DFT results

When Sn on Ga's site next to a vacancy of Zn in InGaZnO4 (P2/m) (Ga and Zn ordered in rows, charge 0, spin 1/2, about C1 symmetry) is calculated with PBEsol on HSE06 geometries (remark: this charge is never the stable one), the net spin magnetization summed over all Ga sites is -0.01 electrons, the net spin magnetization summed over all In sites is -0.01 electrons, the net spin magnetization summed over all O sites is 0.97 electrons, the net spin magnetization summed over all Sn sites is 0.00 electrons and the net spin magnetization summed over all Zn sites is 0.05 electrons.